Task: estimate the r2SCAN on HSE06 geometries result for the tantalum–magnesium complex (Ta$_\text{Hf}$–Mg$_\text{Hf}$) in monoclinic HfO$_2$ (charge -2, spin 1/2, about C1 symmetry, nucleus: O with 1 Ta at 2.02 Å and 2 Hf at 2.06 to 2.11 Å, 2.02 Å from the atom with the most spin) (remark: in a test radical the isotropic part was over 25% off the all-electron value).
Answer: isotropic ¹⁷O HFCC -0.48 MHz and anisotropic ¹⁷O hyperfine coupling constant b (A∥ = a + 2b) -2.92 MHz

Q: What does HSE06 (relaxed in HSE06) give for interstitial Cl in amorphous In-Ga-Zn-O with an In:Ga:Zn atomic ratio of 4:2:3 (at a site where it rests at charge -1 as a chloride ion, with Cl bonded to Zn at 2.62 Å, In at 2.71 Å, Zn at 2.78 Å, In at 2.82 Å, In at 2.82 Å, Fermi level at the conduction band minimum, against ½Cl2) (remark: a learned potential made the glass; not checked against measurements; one site in one model; includes a lasting rearrangement of the glass)?
A: The ΔE$_f$ (charge -1) is -1.39 eV.

Task: estimate the r2SCAN+rVV10 result for Cl-substituted hydroxylated MgO(111) (13.1 bridging OH/nm² before substitution, 13.1 OH/nm² replaced) (0.92 nm² cell) (remark: a rebuilt layer, which a real surface needn't reach).
Answer: back-bond scission count per cell 8

Q: What does r2SCAN give for an additional Cl atom in a-Ti$_{35}$Al$_{15}$N$_{50}$ (mean over cells) (remark: not checked against measurements; the glass itself settled at a site, which makes this unsure; a cell of the glass isn't fully settled; a most stable site has a host atom moved to another place, and a lower one may have been missed; a site's energy may be too low, if the glass itself settled; a learned potential made the glass)?
A: The zero-point energy correction to E$_{sol}$ at the most stable site, Cl$_2$(g) reference is 0.03 eV.

Q: What does r2SCAN+rVV10//rev-vdW-DF2 give for SiH$_3$N(CH$_3$)$_2$_ad → N(CH$_3$)$_2$_ad + SiH$_3$_ad on I-precovered NbSi$_2$(10-12) (Si-term., 5.2 I_ad/nm²) (1.53 nm² cell) (remark: the same calculation in rev-vdW-DF2 missed its lab check on clean surfaces' barriers; the layer rearranges into a higher form than its reference, and a lower one may exist; further bonds break past the saddle)?
A: The apparent activation barrier, referenced to the gas-phase reactant is 0.82 eV.

Task: estimate the r2SCAN ΔSCF result for Al on La's site next to Y on La's site in hexagonal La2O3 (P-3m1) (charge 0, atom: O with 1 Al at 1.79 Å, 2 La at 2.49 to 2.51 Å and 1 Y at 2.60 Å, 1.8 Å from the defect) (remark: such values missed their lab check).
Answer: O 1s XPS chemical shift vs. the equivalent site in the defect-free crystal 0.43 eV, O 1s binding energy minus its site-averaged value in the defect-free lattice 0.56 eV, initial-state component of the oxygen 1s XPS chemical shift, referenced to the same crystallographic site in the defect-free host 0.07 eV and screening contribution to the O 1s binding-energy shift with respect to the corresponding site in the pristine crystal 0.36 eV

Task: estimate the ωB97M-V/SMD//B3LYP-D4 result for the aqueous cleavage of the Si-O bond of Si(OH)2F-OSi(OH)3 (a cluster model of SiO2) by HF2⁻ (6 further explicit waters, etchant at 1 mol/L, associative path) (remark: this method missed its lab check).
Answer: E$_{el}$(reactant complex) − E$_{el}$(separated reactants) -76.6 kJ/mol, electronic energy of the first saddle point (Si–F bond making with H transfer) relative to the separated-reactant asymptote -46.7 kJ/mol, ΔE$_{el}$(separated reactants → intermediate adduct) -77.5 kJ/mol, ΔE(TS2, Si–O cleavage + H transfer) vs. separated reactants -42.8 kJ/mol and product complex (PC) electronic energy relative to infinitely separated reactants -96.7 kJ/mol

Q: What does r2SCAN give for an O atom (bonded to 1 In and 2 Ga; 2.67 Å from the defect) at an O vacancy (charge 0; the missing O was bonded to 3 Ga; nearest metals Ga at 1.9 Å, Ga at 2.2 Å, Ga at 2.4 Å, Ga at 2.6 Å and Ga at 3.9 Å) in amorphous In-Ga oxide (In:Ga = 1:5) (remark: not checked against measurements; a learned potential made the glass; with the core hole its sign may differ)?
A: The initial-state chemical shift of the O 1s binding energy from its mean in the defect-free film is -0.34 eV and the O 1s binding energy shift in the initial-state approximation, relative to the same atom without the defect is 0.04 eV.

Task: estimate the RPBE + transition-state theory with a kT/h prefactor result for an O vacancy near the interface of SiO2 on Si0.75Ge0.25(001) strained to Si (5.7 Å into the amorphous SiO2 from interface 1, total charge 0, reaction: Si-Si + HF → Si-F + H-Si) (remark: one path at one site in one model; the reactants have a lower arrangement; not checked against measurements).
Answer: log10 of the forward rate constant (s⁻¹) from the ZPE-corrected barrier at 125 °C -1.3 and log10 of the forward rate constant (s⁻¹) from the ZPE-corrected barrier at 400 °C 4.7

Q: What does RPBE//rev-vdW-DF2 give for Al(CH$_3$CH(CH$_2$)CH$_3$)(CH$_3$)/Al-terminated D0₂₃-ZrAl$_3$(110) (remark: the same calculation in rev-vdW-DF2 missed its lab check; some starts fell apart, so it may be short-lived)?
A: The formation energy relative to Al(s), CH$_4$(g) and H$_2$(g) is 3.73 eV.

Task: estimate the PBE0-D3(BJ)//ωB97X-D3(BJ) result for the gas-phase ligand exchange Ir(hfac)(CO)2 + SiH2Cl2 → IrCl(CO)2 + SiH2ClOC(CF3)(CHC(CF3)(O)) (hfac: hexafluoroacetylacetonate) (remark: not checked against measurements).
Answer: enthalpy of reaction at 298 K 114.3 kJ/mol

Q: What does HSE06-D3(BJ)//r2SCAN+rVV10 give for the reaction N-Si(SiCl3)Cl2* + NH2 → N-Si(SiCl3)Cl(NH2)* + Cl (ligand's substitution by a radical; following N-H* + Si2Cl6 → N-Si(SiCl3)Cl2* + HCl; the grafted Si is bonded to one NH of the surface; SiCl3 = trichlorosilyl) on β-Si$_3$N$_4$(0001) surface with 6.0 NH$_2$/nm² and 6.0 NH/nm² (1.50 nm² cell) (remark: not checked against measurements; a state is metallic, and so sensitive to the k-mesh; its electronic state is in doubt)?
A: The reaction energy ΔE from non-interacting reactants to adsorbed products, desorption not included is -0.75 eV and the volatile by-product desorption energy is 0.80 eV.

Q: What does r2SCAN give for the gallium–calcium complex (Ga$_\text{i}$–Ca$_\text{Ga}$) in β-Ga$_2$O$_3$ (charge +2, on the Ga site with 4 O at 1.84 to 1.87 Å and the Ga site with 6 O at 1.94 to 2.07 Å, atom: Ca with 7 O at 2.05 to 2.59 Å, part of the defect)?
A: The ground-state partial charge on calcium from Bader analysis is 1.53 e.

Task: estimate the HSE06-D3(BJ) on r2SCAN+rVV10 geometries result for one H atom on free-standing graphene with a six-atom hole (one ring) whose 6 rim atoms are replaced by O (remark: barely checked against measurements).
Answer: E$_b$ (most stable site, vs. free atom, positive when bound) 1.49 eV, E(adsorbed) − E(sheet) − ½E(H$_2$), deepest site 0.77 eV and ΔE$_{trap}$ at the deepest site (relative to a pristine-sheet adatom, negative if trapped) -0.72 eV

Q: What does rev-vdW-DF2 give for the band of the rock of CH3 bonded to Al (2 modes per cell) at the reacting site after the step SiMe3* → SiMe2* + Me* (earlier: SiMe3(NMe2) dissociates at its bond to NMe2) on clean Al(111) (1.1 nm² cell) (remark: such values missed their lab check in r2SCAN+rVV10; the product may have lower forms)?
A: The intensity-weighted band centre (harmonic) is 640 cm^-1.

Task: estimate the PBE0-D3(BJ)//ωB97X-D3(BJ) result for the gas-phase dissociation Fe(CO)4(N2) → Fe(CO)3(N2) + CO (remark: not checked against measurements; the double hybrid and the other functionals disagree).
Answer: energy required to break the bond at T = 0 K 1.24 eV

Q: What does r2SCAN+rVV10 give for wurtzite ZnO with 16.7% Li and 16.7% In on the cation sublattice (stress-free, one quasi-random Zn32Li8In8O48 cell, uniform polarization reversal through the layered hexagonal structure)?
A: The saddle-point volume per cation site is 23.21 Å³, the c/a ratio at the transition state is 1.290 and the calculated bandgap (at the transition state) is 0.62 eV.

Task: estimate the RPBE on r2SCAN+rVV10 geometries result for an orthorhombic (Pca2_1) HfO$_2$(001) ferroelectric capacitor with Ag(111) electrodes at zero bias (8 cation planes thick, fcc Ag strained to fit the film, abrupt single-domain model, polarization counted from cubic fluorite) (remark: the same calculation in r2SCAN+rVV10 missed its lab check; includes any change in the interface's bonding).
Answer: switching-induced shift of the electron injection barrier (P away from minus toward the electrode) 0.04 eV

Task: estimate the r2SCAN ΔSCF on r2SCAN+rVV10 geometries result for a Cl atom (in AlCl2; bonded to Al; one of 2 alike) of reacted AlMeCl2 (split into AlCl3 (with Cl from the slab, with no bond to the surface) and CH3 (on Si)) on dimerized Si(100) (2×1) with a monolayer of Cl, one on each dimer atom (coverage 0.85 per nm²) (remark: not checked against measurements; other products may be lower).
Answer: core-level Cl 2p3/2 binding-energy shift (relative to Cl bonded to Al in gaseous AlMeCl2) -0.96 eV, initial-state part of the Cl 2p3/2 shift (relative to Cl bonded to Al in gaseous AlMeCl2) 0.19 eV and final-state (screening) part of the Cl 2p3/2 shift (relative to Cl bonded to Al in gaseous AlMeCl2) -1.15 eV

Q: What does r2SCAN-D4/SMD//B3LYP-D4 give for the aqueous cleavage of the Mo-O bond of MoO2(OH)-OMoO2OH (a cluster model of MoO3) by H2O2 (keeping its O-O bond) (3 further explicit waters, etchant at 1 mol/L, a path on which the metal first binds the new group) (remark: this method missed its lab check; includes the metal's uptake of water; the metal may hold too few waters; forms with a further bridge, which can be much lower, were left out)?
A: The third-intermediate free energy relative to infinitely separated reactants (non-water ligand added to the metal, bond still intact, T = 25 °C) is -11.0 kJ/mol, the ΔG(TS4) vs. separated reactants (Mo–O cleavage, 25 °C) is 16.2 kJ/mol and the relative free energy of the product complex (PC) at 25 °C, with the sum of the isolated reactants set to zero is -12.1 kJ/mol.

Task: estimate the r2SCAN result for cleavage along the (110) plane of V (Im-3m, cubic) (cut between atomic planes 2.11 Å apart) (remark: r2SCAN probably overstates the clean faces' magnetism).
Answer: cohesive stress at a rigid separation of 0.15 Å 10.3 GPa, cohesive stress at a rigid separation of 0.3 Å 19.8 GPa, cohesive stress at a rigid separation of 0.45 Å 26.2 GPa, cohesive stress at a rigid separation of 0.6 Å 29.6 GPa, cohesive stress at a rigid separation of 0.8 Å 30.9 GPa and cohesive stress at a rigid separation of 1.05 Å 27.7 GPa

Task: estimate the ωB97M-V/SMD//B3LYP-D4 result for OH⁻-mediated Si-Si bond rupture of SiH$_2$(NH$_2$)-SiH$_3$ in aqueous solution, a cluster model of SRN (silicon-rich nitride) (3 further explicit waters, etchant at 1 mol/L, associative path) (remark: this method missed its lab check).
Answer: E$_{el}$(reactant complex) − E$_{el}$(separated reactants) -28.3 kJ/mol, electronic energy of the first saddle point (Si–O bond making with H transfer) relative to the separated-reactant asymptote -14.2 kJ/mol, electronic energy of INT1 (adduct) relative to the isolated reactants -56.4 kJ/mol, electronic energy of the second transition state (Si–Si bond breaking) with respect to the isolated reactants -42.9 kJ/mol, electronic energy of the post-cleavage intermediate Int2 (new ligand on the central atom) relative to the separated-reactant asymptote -68.7 kJ/mol and TS3 electronic energy (H transfer, vs. free reactants) -53.0 kJ/mol

Q: What does PBEsol give for Ruddlesden-Popper-type Sr$_5$Ti$_4$O$_{13}$ ((001) film clamped to the lattice of LaNiO3, space group Ccce) (remark: not checked against measurements)?
A: The calculated bandgap is 2.10 eV.

Task: estimate the LAK on r2SCAN geometries result for an O atom (bonded to 2 In, 1 Ga and 1 Zn; 2.84 Å from the defect) at interstitial H (charge +1; as a hydroxyl; nearest metals Ga at 2.4 Å, In at 2.6 Å, Ga at 2.7 Å, Ga at 3.1 Å and Ga at 3.2 Å) in In-Ga-Zn oxide (amorphous, 3:2:1 metal atomic ratio) (remark: such values missed their lab check; a learned potential made the glass; includes a lasting rearrangement of the glass).
Answer: ¹⁷O quadrupole coupling constant (C_Q) -2.35 MHz